Simulation summary

We ran DFT-LDA on Ba₄In₄As₃P [Pm, #6] (remark: doubtful: it includes the strain energy of another functional's geometry) and found that its energy of mixing from BaInP and BaInAs in the Pnma structure is 1.015 meV/atom.